Simulation summary

[SevenNet-0 (machine-learned potential)] ordered La3Al0.5In0.5C in Fm-3m, No. 225 (remark: doubtful: the cell and its end members may not have kept one structure): ΔE_mix vs. Pm-3m La3AlC and Pm-3m La3InC = -1.473 meV per atom